First-principles data

* gas-phase reaction GaH2(OH) → GaH(OH) + H: a collision-limit estimate on CCSD(T)//PBE0-D3(BJ) (remark: not checked against measurements) upper-bound log10 k(p→∞) at 200 °C, with k in s⁻¹ -20.4, upper-bound log10 k(p→∞) at 300 °C, with k in s⁻¹ -14.0, upper-bound log10 k(p→∞) at 400 °C, with k in s⁻¹ -9.4
* gas-phase reaction SiMe3Br → SiMe3 + Br: a collision-limit estimate on ωB97M-V//PBE0-D3(BJ) (remark: not checked against measurements) upper-bound log10 k(p→∞) at 200 °C, with k in s⁻¹ -29.5, upper-bound log10 k(p→∞) at 300 °C, with k in s⁻¹ -21.4, upper-bound log10 k(p→∞) at 400 °C, with k in s⁻¹ -15.7
* gas-phase reaction SiMeF3 → SiMeF2 + F: a collision-limit estimate on r2SCAN-D4//PBE0-D3(BJ) (remark: not checked against measurements) upper-bound log10 k(p→∞) at 200 °C, with k in s⁻¹ -55.7, upper-bound log10 k(p→∞) at 300 °C, with k in s⁻¹ -42.9, upper-bound log10 k(p→∞) at 400 °C, with k in s⁻¹ -33.8
* gas-phase reaction LaCp3(thf) → LaCp3 + THF, thf: tetrahydrofuran: a collision-limit estimate on ωB97M-V//PBE0-D3(BJ) (remark: not checked against measurements) upper-bound log10 k(p→∞) at 200 °C, with k in s⁻¹ 9.6, upper-bound log10 k(p→∞) at 300 °C, with k in s⁻¹ 11.2, upper-bound log10 k(p→∞) at 400 °C, with k in s⁻¹ 12.3